Simulation summary

bare TiN(100) slab, reaction [C6H5N]H* + Si2Cl6 → [C6H5N]Si(SiCl3)Cl2* + HCl at a full inhibitor layer of aniline (bound by aniline → C6H6N* + ½ H2; 4.5 per nm²), less one molecule per cell,, 1.78 nm² cell
functional: r2SCAN+rVV10
remark: not checked against measurements
reaction energy between isolated reactants and isolated products: 1.15 eV